Calculated properties

Formula	System	Theory	Remark	Adsorption energy penalty vs. the clean surface (positive = weaker binding) [eV]
Ni(dmap) adsorbed on Ni/Si-terminated NiSi(111) precovered with 10.4 O per nm²	1.54 nm² cell, dmap: 1-dimethylamino-2-propoxide	RPBE//rev-vdW-DF2	the same calculation in rev-vdW-DF2 missed its lab check on clean surfaces; the surface itself rearranges; the layer rearranges into a lower form than its reference; the layer has a lower arrangement that the search missed; may include a further rebuilding of the surface; the clean surface's cell may differ in width; it binds differently on the clean surface	0.40
adsorbed CH2OH on Ru(0001) bearing 1.3 preadsorbed 2,3-dimethylbutadiene (dmbd) molecules per nm²	1.59 nm² cell, dmbd: 2,3-dimethylbutadiene	rev-vdW-DF2	this method missed its lab check on clean surfaces; the clean surface's cell may differ in width	0.14
HCl adsorbed on Ru/Si-terminated CsCl-type RuSi(110) precovered with 8.2 Cl per nm²	cell cross-section 0.97 nm^2	r2SCAN+rVV10//rev-vdW-DF2	the same calculation in rev-vdW-DF2 missed its lab check on clean surfaces; the surface itself rearranges; the layer has a lower arrangement that the search missed; the search may have missed a lower arrangement of the layer; it binds differently on the clean surface	0.11
SiHCl3 adsorbed on silicon-terminated RhSi(011) with the MnP structure (lattice axes b < a < c) and a precoverage of 12.6 Si per nm²	cell cross-section 1.58 nm^2	rev-vdW-DF2	this method missed its lab check on clean surfaces; the search may have missed a lower arrangement of the layer; it binds differently on the clean surface	0.05
CH3OH coadsorbed with acac on Mo(321) (acac preadsorbed at 1.8 nm⁻²)	1.67 nm² cell, acac: acetylacetonate	rev-vdW-DF2	this method missed its lab check on clean surfaces; the layer has a lower arrangement that the search missed; the clean surface's cell may differ in width	-0.05
SiH3N(CH3)2 adsorbate on delta-Ni2Si(100) indexed with b < a < c, Ni termination, precovered with N(CH3)2 at 3.8 nm⁻²	cell cross-section 1.05 nm^2	optB88-vdW//rev-vdW-DF2	the same calculation in rev-vdW-DF2 missed its lab check on clean surfaces; the surface itself rearranges; the layer rearranges into a higher form than its reference, and a lower one may exist; an adsorbed state may be short-lived; it may split as it lands	0.73
atomic H coadsorbed with acetylacetonate on Rh(211) (acac preadsorbed at 2.2 per nm²)	1.78 nm² cell, acac: acetylacetonate	RPBE//rev-vdW-DF2	the same calculation in rev-vdW-DF2 missed its lab check on clean surfaces; the clean surface's cell may differ in width	0.18
NbI5 on Si-terminated NbSi2(10-12) with 7.8 Cl atoms per nm² preadsorbed	cell cross-section 1.53 nm^2	r2SCAN+rVV10//rev-vdW-DF2	the same calculation in rev-vdW-DF2 missed its lab check on clean surfaces; the surface itself rearranges; the layer rearranges into a lower form than its reference; an adsorbed state may be short-lived; it may split as it lands; the layer has a lower arrangement that the search missed; it binds differently on the clean surface	2.96
Ti(N(CH3)2) adsorbed on Al-terminated Al3Ti(110) precovered with 8.6 C per nm²	cell cross-section 1.4 nm^2	r2SCAN+rVV10//rev-vdW-DF2	the same calculation in rev-vdW-DF2 missed its lab check on clean surfaces; the surface itself rearranges; the layer rearranges into a lower form than its reference; the program warned about an electronic state; the layer has a lower arrangement that the search missed; may include a further rebuilding of the surface	-1.90
AlCl3 adsorbed on Al-terminated θ-CuAl2(001) precovered with 2.2 Me-amd per nm²	1.83 nm² cell, Me-amd: N,N'-dimethylacetamidinate	RPBE//rev-vdW-DF2	the same calculation in rev-vdW-DF2 missed its lab check on clean surfaces; the layer has a lower arrangement that the search missed; the clean surface's cell may differ in width	0.42
AlH(CH3)2 adsorbed on (111)-oriented, Al/Sc-terminated Al3Sc after prior adsorption of 8.6 CH3 per nm²	cell cross-section 1.16 nm^2	rev-vdW-DF2	this method missed its lab check on clean surfaces; an adsorbed state may be short-lived; it binds differently on the clean surface	1.05
SiH3N(CH3)2 on the Si-terminated (112) surface of tetragonal MoSi2 bearing 8.1 CO species per nm²	cell cross-section 1.24 nm^2	r2SCAN+rVV10//rev-vdW-DF2	the same calculation in rev-vdW-DF2 missed its lab check on clean surfaces; the surface itself rearranges; the layer rearranges into a lower form than its reference; the layer has a lower arrangement that the search missed; may include a further rebuilding of the surface; it binds differently on the clean surface	0.97